When an O atom (bonded to 3 Ga; 3.33 Å from the defect) at interstitial H (charge -1; as H on metal; nearest metals Zn at 1.6 Å, Ga at 1.7 Å, Ga at 3.0 Å, Ga at 3.1 Å and Ga at 3.6 Å) in a-GaZnO (Ga:Zn = 5:1) is calculated with HSE06 on r²SCAN geometries (remark: such values missed their lab check; a learned potential made the glass; usually not the lowest form at this charge), the ¹⁷O QCC (C_Q) is 6.54 MHz.
We ran r2SCAN on an O atom (bonded to 1 In and 3 Zn; 2.68 Å from the defect) at an O vacancy holding one H (charge -1; as H on metal; the missing O was bonded to 2 In and 2 Zn; nearest metals Zn at 1.9 Å, In at 1.9 Å, Zn at 2.4 Å, In at 2.6 Å and Zn at 3.0 Å) in a-InZnO (In:Zn = 1:2) (remark: such values missed their lab check; a learned potential made the glass; it may ionize in a larger cell; metals trap two of the electrons, and in HSE06 such forms are almost never as stable as charge +1) and found that its ¹⁷O QCC (C_Q) is -1.89 MHz and its ηQ is 0.65.
We ran LAK on r²SCAN geometries on an O atom (bonded to 1 In and 3 Zn; 3.09 Å from the defect) at two interstitial H from a split H2 (charge 0; as one H on metal and a hydroxyl; the metals nearest to either H are Zn at 1.7 Å, Zn at 1.7 Å, Zn at 2.3 Å, Zn at 2.4 Å and Zn at 2.6 Å) in amorphous In-Zn oxide (In:Zn = 1:5) (remark: such values missed their lab check; a learned potential made the glass) and found that its ¹⁷O QCC (C_Q) is 4.27 MHz.
We ran LAK on r²SCAN geometries on an O atom (bonded to 3 In and 1 Ga; 3.40 Å from the defect) at an O vacancy with one H 2.9 Å away (charge -1; as H on metal; the missing O was bonded to 3 In; the metals nearest to the vacant site are In at 1.9 Å, In at 1.9 Å, In at 2.0 Å, Zn at 2.9 Å and Ga at 3.5 Å) in amorphous InGaZnO4 generated with a cooling rate of 3 K/ps (remark: such values missed their lab check; a learned potential made the glass; metals trap two of the electrons, and in HSE06 such forms are almost never as stable as charge +1; includes a lasting rearrangement of the glass) and found that its ¹⁷O QCC (C_Q) is -2.36 MHz.
We ran r2SCAN on an O atom (bonded to 1 Ga and 3 Zn; 2.83 Å from the defect) at an O vacancy (charge 0; the missing O was bonded to 2 Ga and 1 Zn; nearest metals Ga at 1.5 Å, Ga at 1.5 Å, Zn at 2.1 Å, Zn at 3.0 Å and Zn at 3.4 Å) in a-GaZnO (Ga:Zn = 1:5) (remark: such values missed their lab check; a learned potential made the glass) and found that its ¹⁷O QCC (C_Q) is -2.21 MHz and its ηQ is 0.65.
When an O atom (bonded to 2 Ga and 1 Zn at 1.83 to 1.97 Å) in a-GaZnO (Ga:Zn = 2:1) (no defects, quench #8) is calculated with HSE06 on r²SCAN geometries (remark: such values missed their lab check; a learned potential made the glass), the ¹⁷O QCC (C_Q) is 5.67 MHz.
When an O atom (bonded to 1 In and 2 Ga; 3.24 Å from the defect) at interstitial H (charge +1; as a hydroxyl; nearest metals Ga at 2.3 Å, Ga at 2.5 Å, In at 2.8 Å, Ga at 2.8 Å and In at 3.3 Å) in amorphous In-Ga oxide (In:Ga = 1:5) is calculated with HSE06 on r²SCAN geometries (remark: such values missed their lab check; a learned potential made the glass; includes a lasting rearrangement of the glass), the ¹⁷O QCC (C_Q) is 3.42 MHz.
We ran HSE06 on r²SCAN geometries on an O atom (bonded to 4 Ga; 3.47 Å from the defect) at an O vacancy holding one H (charge +1; as H on metal; the missing O was bonded to 3 Ga; nearest metals Ga at 1.9 Å, Ga at 2.2 Å, Ga at 2.6 Å, Ga at 2.7 Å and Ga at 2.9 Å) in glassy Ga2O3 (remark: such values missed their lab check; a learned potential made the glass) and found that its ¹⁷O QCC (C_Q) is 2.51 MHz.
We ran r2SCAN on an O atom (bonded to 1 In and 3 Ga; 2.62 Å from the defect) at interstitial H (charge +1; as a hydroxyl; nearest metals Ga at 2.3 Å, In at 2.4 Å, In at 2.6 Å, Ga at 2.7 Å and In at 2.9 Å) in a-InGaO (In:Ga = 1:2) (remark: such values missed their lab check; a learned potential made the glass) and found that its ¹⁷O QCC (C_Q) is 2.05 MHz and its ηQ is 0.26.
When an O atom (bonded to 3 In and 1 Zn; to 2 In and 1 Zn without the defect; 2.69 Å from the defect) at an O vacancy (charge +2; the missing O was bonded to 2 In and 1 Zn; nearest metals Zn at 2.3 Å, In at 2.5 Å, In at 2.9 Å, Zn at 3.2 Å and In at 3.2 Å) in amorphous In-Zn oxide (In:Zn = 5:1) is calculated with r2SCAN (remark: such values missed their lab check; a learned potential made the glass), the ¹⁷O QCC (C_Q) is -3.77 MHz and the ηQ is 0.47.
When an O atom (of a hydroxyl; neighbours Zn at 1.98 Å (which has 4 O), In at 2.09 Å (5 O), In at 2.52 Å (6 O); H at 0.977 Å; 0.98 Å from the defect) at interstitial H (charge -1; as a hydroxyl; nearest metals In at 2.4 Å, In at 2.5 Å, In at 2.6 Å, Zn at 2.6 Å and In at 2.9 Å) in a-InZnO (In:Zn = 2:1) is calculated with r2SCAN (remark: such values missed their lab check; a learned potential made the glass; the structure isn't a minimum in HSE06; it may ionize in a larger cell; metals trap two of the electrons, and in HSE06 such forms are almost never as stable as charge +1; includes a lasting rearrangement of the glass), the ¹⁷O QCC (C_Q) is -4.78 MHz and the ηQ is 0.70.
We ran HSE06 on r²SCAN geometries on an O atom (bonded to 1 In, 1 Ga and 2 Zn; 2.89 Å from the defect) at interstitial H (charge -1; as a hydroxyl; nearest metals Zn at 2.6 Å, Zn at 2.6 Å, Zn at 2.6 Å, Ga at 2.6 Å and Zn at 2.8 Å) in amorphous In-Ga-Zn oxide (In:Ga:Zn = 1:3:6) (remark: such values missed their lab check; a learned potential made the glass; it may ionize in a larger cell; metals trap two of the electrons, and in HSE06 such forms are almost never as stable as charge +1; includes a lasting rearrangement of the glass) and found that its ¹⁷O QCC (C_Q) is 2.18 MHz.
We ran r2SCAN on an O atom (bonded to 4 In; 3.43 Å from the defect) at an O vacancy (charge +2; the missing O was bonded to 3 In; nearest metals In at 2.4 Å, In at 2.6 Å, In at 2.8 Å, In at 2.8 Å and Ga at 2.9 Å) in amorphous In-Ga oxide (In:Ga = 3:1) (remark: such values missed their lab check; a learned potential made the glass) and found that its ¹⁷O QCC (C_Q) is -1.50 MHz and its ηQ is 0.38.
When an O atom (bonded to 3 Ga; 3.02 Å from the defect) at an O vacancy (charge +2; the missing O was bonded to 2 In and 2 Ga; nearest metals Ga at 2.1 Å, In at 2.3 Å, Ga at 2.4 Å, In at 2.7 Å and Ga at 3.3 Å) in a-InGaZnO (In:Ga:Zn = 2:3:1) is calculated with LAK on r²SCAN geometries (remark: such values missed their lab check; a learned potential made the glass; the sign means little, as η is near 1), the ¹⁷O QCC (C_Q) is -4.29 MHz.
When an O atom (bonded to 2 In and 2 Zn; 2.50 Å from the defect) at an O vacancy holding one H (charge -1; as H on metal; the missing O was bonded to 2 In and 2 Zn; nearest metals Zn at 1.7 Å, Zn at 2.0 Å, In at 2.1 Å, In at 2.1 Å and In at 3.1 Å) in a-InGaZnO (In:Ga:Zn = 1:1:2) is calculated with HSE06 on r²SCAN geometries (remark: such values missed their lab check; a learned potential made the glass; it may ionize in a larger cell; metals trap two of the electrons, and in HSE06 such forms are almost never as stable as charge +1), the ¹⁷O QCC (C_Q) is -1.97 MHz.
When an O atom (bonded to 3 In; 3.55 Å from the defect) at an O vacancy (charge +2; the missing O was bonded to 4 In; nearest metals In at 2.2 Å, In at 2.3 Å, In at 2.4 Å, In at 2.8 Å and Zn at 3.2 Å) in a-InZnO (In:Zn = 1:1) is calculated with HSE06 on r²SCAN geometries (remark: such values missed their lab check; a learned potential made the glass), the ¹⁷O QCC (C_Q) is 5.01 MHz.